First-principles data

r2SCAN meta-GGA run on Ca3Ga4O9 [Cmm2] finished: square root of the a-axis mean-square displacement of Ca at 298 K = 0.101 angstrom, RMS atomic displacement (Ca, b axis, 298 K) = 0.093 angstrom, rms thermal displacement of Ca atoms parallel to c at 298 K = 0.085 angstrom, square root of the a-axis mean-square displacement of Ga at 298 K = 0.074 angstrom, RMS atomic displacement (Ga, b axis, 298 K) = 0.075 angstrom, rms thermal displacement of Ga atoms parallel to c at 298 K = 0.073 angstrom